Calculated properties

Compound & Symmetry & System & Method & Remark & Result \\
\hline
O4SiSn & #109 & - & BLYP & - & effective mass of electrons 0.31 m0 \\
TaW4 & #12 & (001) biaxial strain, ε = -1.2% & EAM (force field) & - & mean atomic volume 16.0 Å³/atom \\
1T-HfSe2 & - & (0001) biaxial strain, ε = +0.8% & PBE+D3(BJ) & - & mean atomic volume 24.5 Å³/atom \\
Ni3Ga2Sb2 & C2/m & +1.5% uniaxial strain along [100] & PET-OMat-S (machine-learned potential) & - & mean atomic volume 17.2 Å³/atom \\
ScGa2AlN4 & P-42m & +1% biaxial strain in the (001) plane, other dimensions held & PBE & - & calculated bandgap 2.57 eV \\
ScBiAl2O6 & P-3m1 & - & PBEsol & - & density ρ 5.840 g/cm³; mean nearest-neighbour (NN) spacing 1.937 Å; a-axis lattice constant 3.334 Å; c-axis lattice parameter 11.93 Å; mean bond length between the Bi site and its 6 nearest neighbours 2.336 Å \\
O6Pb2TiZr & #160 & (0001) biaxial strain, ε = -1.6% & PBEsol & - & calculated bandgap 2.48 eV \\
Al5As3P2 & #160 & - & HSEsol & - & calculated bandgap 1.91 eV \\
anatase HfO2 & - & - & PBEsol & doubtful & energy difference ΔE with respect to the fluorite structure -30.24 meV atom⁻¹ \\
Co3NiSi8 & #221 & under uniaxial strain of +2.4% in the [001] direction, other dimensions fixed & GFN1-xTB (tight binding) & - & strain energy Es 3.661 meV atom⁻¹; σ (uniaxial, tension positive) 3.272 GPa \\
I4Zr & #13 & under uniaxial strain of +2.4% in the [100] direction, other dimensions fixed & PET-OMAD-S+D3(BJ) (machine-learned potential) & - & strain energy Es 1.904 meV atom⁻¹; σ (uniaxial, tension positive) 0.684 GPa \\
Na2PbSnO4 & P-6m2 & at 5 GPa & PBE & - & relative change in volume ΔV/V0 -6.738 % \\